Simulation summary

Formula & Space group & Case & Functional & Remark & Result \\
\hline
BaSrO2 & P4/mmm & (110) surface, 10.7 Å film & PW91 & - & calculated smallest direct gap 1.899 eV \\
Si2CGe & P3m1 & (11-20) surface, 8.6 Å film & DFT-LDA & - & electron affinity 4.57 eV \\
(11$\bar{2}$0) HgZnSeTe surface & P3m1, No. 156 & 6.5 Å slab & GGA-PBEsol & - & mean distance to the nearest neighbour 2.497 Å; distance between the film's outermost nuclei 4.625 Å; shortest distance between two atoms 2.370 Å \\
Ti2VCN2 & P3m1 & - & GGA-PBEsol & - & lowest optical phonon at the zone centre (negative if imaginary) 178.7 cm⁻¹ \\
Al$_2$As$_2$GaInSb$_2$ & Fmm2 & - & GGA-PBEsol & - & shear modulus (Hill average) 30.70 GPa; Young's modulus (Hill average) 78.20 GPa; highest zone-centre vibration of the computed cell 331.6 cm⁻¹; energy of mixing from GaAlAsSb and InAlAsSb in the Pmm2 structure -1.303 meV/atom \\
wurtzite ZnO & P63mc & (10-10) surface, 5.6 Å film & GGA-PBEsol & - & surface energy 0.93 J/m² \\
NbSnS$_3$Se & Cm, No. 8 & - & r²SCAN+D3(BJ) & - & density of states within about 0.4 eV of the Fermi level 0.242 states/eV per atom \\
Th$_2$SiGe & Pmc2$_1$, No. 26 & - & GGA-PBEsol & without LO-TO splitting & highest zone-center phonon 271 cm⁻¹ \\